First-principles data

formula, space group, system, functional, remark, relaxation volume of the defect with charge 0 [Å³], strain derivative of the formation energy in charge state 0 under tensile biaxial strain in the (001) plane [meV/%], "slope of defect formation energy vs. axial tensile strain, uniaxial stress in the [100] direction, q = 0 [meV/%]"
4H-SiC, P6_3mc, "Be at the C position, lowest-energy configuration for each charge state", DD-r²SCAN, the same atoms are lower as another defect; the spin is unsure; not checked against measurements, 9.3, -153, -61